Simulation summary

[DFT (r2SCAN)] SrAgP (space group P63/mmc, hexagonal): net magnetization = 0.0 μ_B/atom
[DFT (r2SCAN)] marcasite-type FeP2 (space group Pnnm): net magnetization = 0.0 μ_B/atom
[DFT (r2SCAN)] Cr3Ge (space group Pm-3n, cubic): net magnetization = 0.0 μ_B/atom
[DFT (r2SCAN)] Cr3RhN (space group Pm-3m, cubic): net magnetization = 0.0 μ_B/atom
[r²SCAN+rVV10] Ca2BiBr (space group R-3m, rhombohedral): net magnetization = 0.0 μ_B/atom
[r²SCAN+rVV10] yttrium platinum antimonide (YPtSb) (space group F-43m, cubic): net magnetization = 0.0 μ_B/atom
[r²SCAN+D4] α-hafnium nitride chloride: net magnetization = 0.0 μ_B/atom
[DFT (r2SCAN)] Au2TiAl (space group Fm-3m): net magnetization = 0.0 μ_B/atom
[DFT (PBEsol)] KTaF6 (space group Fm-3m): net magnetization = 0.0 μ_B/atom
[r²SCAN+rVV10] cesium hexafluorostannate (Cs2SnF6) (space group P-3m1, trigonal): net magnetization = 0.0 μ_B/atom
[r²SCAN+rVV10] Tl2CdSnTe4 (space group I-42m, tetragonal): net magnetization = 0.0 μ_B/atom
[hybrid DFT (HSE06)] KInO2 (space group R-3m): net magnetization = 0.0 μ_B/atom
[DFT (PBE)] CeCoSi2 (space group Cmcm, orthorhombic): net magnetization = 0.0 μ_B/atom
[r²SCAN+rVV10] TlLaSe2 (space group R-3m, rhombohedral): net magnetization = 0.0 μ_B/atom
[DFT (r2SCAN)] Na2Mg(CO3)2 (space group R-3m, rhombohedral): net magnetization = 0.0 μ_B/atom
[DFT (r2SCAN)] orthorhombic platinum silicide: net magnetization = 0.0 μ_B/atom
[DFT (r2SCAN)] YAgS2 (space group R3m): net magnetization = 0.0 μ_B/atom
[DFT (r2SCAN)] AgMg2InS4 (space group Cm, monoclinic): net magnetization = 0.0 μ_B/atom